DFT results

Zr8N7 [Fm-3m] / r2SCAN meta-GGA / atomic volume 12.9 A^3/atom
Mg8Cd8Zn15SnTe32 [P-4, #81] / HSEsol / atomic volume 31.1 A^3/atom